First-principles data

HSE06 predicts that ordered Mg<sub>0.5</sub>Hg<sub>0.5</sub>O (R-3m, No. 166) has a computed electronic band gap of 3.2 eV. r2SCANh predicts that NaLiSiF<sub>6</sub> (P312, No. 149) has a computed electronic band gap of 10.0 eV.